Calculated properties

1. VSnPtS$_{6}$ (space group P3m1, no. 156): revTPSS (remark: doubtful: it includes the strain energy of another functional's geometry) heat of formation -0.49 eV per atom
2. cubic perovskite LaNiO$_{3}$: DFT (PBEsol) heat of formation -2.24 eV per atom
3. Pt2NiAgGa4 (space group Pm): HSE06 hybrid DFT heat of formation -0.45 eV per atom
4. CoFe$_{6}$Ni$_{7}$ (space group P4/mmm, no. 123): BEEF-vdW (remark: doubtful: it includes the strain energy of another functional's geometry) heat of formation -0.03 eV per atom
5. Na$_{3}$CrI$_{6}$ (space group P-31c, no. 163): r2SCAN meta-GGA heat of formation -1.25 eV per atom
6. MoCo$_{2}$Cu (space group I4/mmm, no. 139): RPA@r2SCAN (remark: doubtful: it includes the strain energy of another functional's geometry) heat of formation 0.15 eV per atom
7. In2HfC (space group P63/mmc): DFT-LDA heat of formation 0.75 eV per atom
8. TiAgCuAl (space group F-43m): DFT-LDA heat of formation -0.20 eV per atom
9. GeSe$_{3}$ (space group P2$_{1}$/m, no. 11): rev-vdW-DF2 heat of formation -0.08 eV per atom
10. Mg$_{2}$Fe$_{3}$Ga (space group R-3m, no. 166): DFT (PBEsol) heat of formation -0.02 eV per atom
11. IrAlF6 (space group R-3): SevenNet-0 (machine-learned potential) heat of formation -2.34 eV per atom
12. VRuPd$_{2}$ (space group P4/mmm, no. 123): PET-OMat-S (machine-learned potential) heat of formation -0.13 eV per atom
13. NbRu$_{2}$CoAl$_{2}$ (space group Pmma, no. 51): DFT (PBEsol) heat of formation -0.52 eV per atom
14. CoTi2Te4 (space group C2/m): DFT (PBEsol) heat of formation -0.58 eV per atom
15. Ti$_{3}$VAu$_{2}$ (space group Cm, no. 8): r2SCAN meta-GGA heat of formation -0.24 eV per atom
16. CuPt$_{4}$Ag$_{3}$ (space group P3m1, no. 156): MACE-MPA-0 (machine-learned potential) heat of formation 0.02 eV per atom
17. MnRuPtGa (space group R3m): SevenNet-l3i5 (machine-learned potential) heat of formation -0.40 eV per atom
18. PbMg$_{2}$S$_{3}$ (space group P3m1, no. 156): MACE-MPA-0 (machine-learned potential) heat of formation -1.03 eV per atom
19. UPtGe (space group P-62m, no. 189): HSE06 hybrid DFT (remark: doubtful: it includes the strain energy of another functional's geometry) heat of formation -0.96 eV per atom
20. AgSn$_{2}$Bi (space group P2$_{1}$/m, no. 11): r2SCAN meta-GGA (remark: doubtful: it includes the strain energy of another functional's geometry) heat of formation 0.17 eV per atom
21. In$_{2}$GeSTe$_{2}$ (space group P3m1, no. 156): r2SCAN+SOC (remark: doubtful: it includes the strain energy of another functional's geometry) heat of formation -0.27 eV per atom
22. Ag$_{3}$BiSe$_{4}$ (space group Pc, no. 7): DFT (PBEsol) heat of formation -0.01 eV per atom
23. TiRhCuSn (space group F-43m): DFT (PBEsol) heat of formation -0.48 eV per atom
24. Ir$_{3}$SiO$_{8}$ (space group Immm, no. 71): HSE06 hybrid DFT heat of formation -1.18 eV per atom